Computed values

Crystal & Case & Functional & Remark & Result \\
\hline
(2×1)-O/Mo(110) with 1/2 ML of O at 3-fold sites & reaction HfCl4 → HfCl3* + Cl* at a full inhibitor layer of aniline (bound by aniline → C6H6N* + ½ H2; 3.9 per nm²), less one molecule per cell,, in-plane cell area 1.82 nm² & rev-vdW-DF2//r2SCAN+rVV10 & not checked against measurements; the top may be a constrained point on the way into the layer & TS energy relative to separated reactants -0.03 eV \\
bare W(110) surface & reaction MoCl5 → MoCl4* + Cl* at a full inhibitor layer of aniline (bound by aniline → C6H6N* + ½ H2; 2.7 per nm²), in-plane cell area 1.48 nm² & optB88-vdW//r2SCAN+rVV10 & not checked against measurements; from a constrained structure, not a true saddle; the inhibitors move aside, over an unknown barrier & TS energy relative to separated reactants -3.72 eV; energy barrier with respect to the adsorbed state 0.14 eV; shift of the transition-state energy by the inhibitor, inhibited less uninhibited surface, each at its best site 2.27 eV \\
bare Cu(111) surface & reaction Ru(EtCp)2 → C14H17Ru* + H* (by C-H scission; Ru(EtCp)2 = bis(ethylcyclopentadienyl)ruthenium) at a full inhibitor layer of (dimethylamino)dimethyl(octyl)silane (bound by SiMe2(nOct)(NMe2) → SiC12H28N* + ½ H2; 1.3 per nm²), in-plane cell area 1.48 nm² & rev-vdW-DF2//r2SCAN+rVV10 & not checked against measurements; an unconfirmed saddle; the inhibitors move aside, over an unknown barrier & TS energy relative to separated reactants 1.23 eV; energy barrier with respect to the adsorbed state 1.91 eV; shift of the transition-state energy by the inhibitor, inhibited less uninhibited surface, each at its best site 0.89 eV \\
Si(100)-(2×1), with one OH and one H on each dimer, and every OH on the same side of the row & reaction O-[C3H9Si]* + MoCl5 → O-MoCl4* + [C3H9Si]Cl at a full inhibitor layer of (dimethylamino)trimethylsilane (bound by SiMe3(NMe2) + H* → SiC3H9* + C2H7N; 3.4 per nm²), less one molecule per cell,, 1.18 nm² cell & optB88-vdW//r2SCAN+rVV10 & not checked against measurements; an unconfirmed saddle; its electronic state is in doubt & TS energy relative to separated reactants 0.78 eV \\